First-principles data

compound; symmetry; system; functional; remark; result
amorphous phase of In-Ga-Zn-O with 1:1:2 cation stoichiometry; -; hydroxyl's O at interstitial H (charge +1); LAK with a full core hole on r2SCAN geometries; "such values missed their lab check; a learned potential made the glass; some sites include a lasting rearrangement of the glass"; "centroid of the O K-edge absorption (over 528 to 548 eV, with 1 eV broadening, calibrated to ZnO's measured peak, mean over the 9 sites where it's bonded to 1 In and 2 Zn) 539.38 eV; centroid of the O K-edge absorption (over 528 to 548 eV, with 1 eV broadening, calibrated to ZnO's measured peak, mean over the 3 sites where it's bonded to 3 Zn) 539.49 eV; shift of the onset of the O K-edge absorption (relative to the same atom without the defect, mean over 34 sites) 1.94 eV; shift of the onset of the O K-edge absorption (relative to the same atom without the defect, lowest of 34 sites) 0.94 eV; shift of the onset of the O K-edge absorption (relative to the same atom without the defect, highest of 34 sites) 2.53 eV; scatter (1σ) of the shift of the onset of the O K-edge absorption (over 34 sites) 0.35 eV"
4H-SiC; P63mc; Ga on Si's site next to a vacancy of C, 4H polytype, charge 0, spin 1/2, on the hexagonal site of Si and the quasi-cubic site of C, about Cs symmetry; HSE06; -; "net spin on all the C atoms 0.27 electrons; net spin on all the Ga atoms 0.01 electrons; net spin on all the Si atoms 0.72 electrons"
hexagonal lanthanum oxide; -; Zn-on-La substitution (Zn_{La}), charge +1, spin 1, about Cs symmetry, nucleus: La with 7 O at 2.30 to 2.70 Å, 2.7 Å from the atom with the most spin, mean of 2 alike; DD-PBE0 on HSE06 geometries; a lower, rearranged state exists; net spin on the atom (in its Voronoi cell) 0.011 electrons
a shorted capacitor of polar (Pca21) Hf0.5Zr0.5O2 (001) between Si-ended CoSi2(001) electrodes; -; 8 cation planes thick, ordered alloy, fluorite-type CoSi2 strained to fit the film, abrupt single-domain model, polarization counted from cubic fluorite, with 1 O added for each outermost cation at its top interface, polarized toward the top interface; r2SCAN+rVV10; "not checked against measurements; the electrode is strained by up to 5.1%; an electrode reconstructed"; "out-of-plane zero-field polarization of the structure in the film's middle (counted from cubic fluorite) 52.0 μC/cm²; electric displacement field in the film's middle 51.3 μC/cm²; out-of-plane strain in the film's middle (relative to the bulk at the same in-plane lattice) 0.1 %"
amorphous Ga-Zn oxide (Ga:Zn = 5:1); -; "Ga atom (neighbours O at 1.85, 1.88 and 1.89 Å; H at 1.56 Å; nearest metal Ga at 2.92 Å; 1.56 Å from the defect) at interstitial H (charge -1; as H on metal; nearest metals Ga at 1.6 Å, Ga at 2.6 Å, Ga at 2.7 Å, Ga at 2.8 Å and Zn at 2.9 Å)"; LAK on r2SCAN geometries; "such values missed their lab check; a learned potential made the glass; usually not the lowest form at this charge"; "quadrupole coupling C_Q of ⁷¹Ga -27.1 MHz; field-gradient asymmetry η 0.61"
Rh(CH2CHCH2)(CO) adsorbed on Rh(100); -; -; r2SCAN+rVV10//rev-vdW-DF2; the same calculation in rev-vdW-DF2 missed its lab check; formation energy (against Rh(s), CH4(g), H2O(g) and H2(g)) 3.25 eV
amorphous phase of In-Ga-Zn-O with 4:1:1 cation stoichiometry; -; "O atom (bonded to 2 In and 2 Zn; 3.24 Å from the defect) at interstitial H (charge +1; as a hydroxyl; nearest metals In at 2.6 Å, In at 2.7 Å, In at 2.7 Å, In at 3.0 Å and In at 3.1 Å)"; r²SCAN; "such values missed their lab check; a learned potential made the glass"; "quadrupole coupling C_Q of ¹⁷O 2.26 MHz; field-gradient asymmetry η 0.31"
amorphous phase of In-Ga-Zn-O with 1:4:1 cation stoichiometry; -; "O atom (bonded to 1 In and 2 Ga; 2.87 Å from the defect) at an O vacancy holding one H (charge -1; as H on metal; the missing O was bonded to 1 In, 2 Ga and 1 Zn; nearest metals Zn at 2.1 Å, In at 2.2 Å, Ga at 2.2 Å, Ga at 2.8 Å and Zn at 3.1 Å)"; HSE06 on r2SCAN geometries; "such values missed their lab check; a learned potential made the glass; it may ionize in a larger cell; metals trap two of the electrons, and in HSE06 such forms are almost never as stable as charge +1"; quadrupole coupling C_Q of ¹⁷O 3.73 MHz